Simulation summary

When Ti3CO2 in Fddd is calculated with the RPA on the bulk modulus (on r2SCAN's orbitals), the B_RPA is 239 GPa.

When Ba3Ti2O7 in I4/mmm is calculated with r²SCAN, the ε_∞ (r2SCAN) is 5.15.